Computed values

- rhombohedral Co1 Mn1 S1 Se1 [#160]: r2SCAN meta-GGA electronic DOS in a window of about ±0.4 eV centered on the Fermi energy 0.408 states/eV per atom, electron spin polarization in an energy window around EF 10.84 %, largest atomic spin magnetic moment 3.911 μ_B
- tetragonal Ge2 Re1 [#139]: DFT (PBEsol) (remark: without LO-TO splitting) maximum zone-center phonon frequency (no LO-TO splitting) 258 1/cm
- Fe5Co4Pd [P4/m], -0.8% uniaxial strain along [110]: EAM (force field) cell volume per atom 11.7 Å3/atom
- trigonal Al1 As1 Ga1 Sb1 [#156], P = 1 GPa: DFT (PBEsol) (remark: without LO-TO splitting) maximum zone-center phonon frequency (no LO-TO splitting) 331 1/cm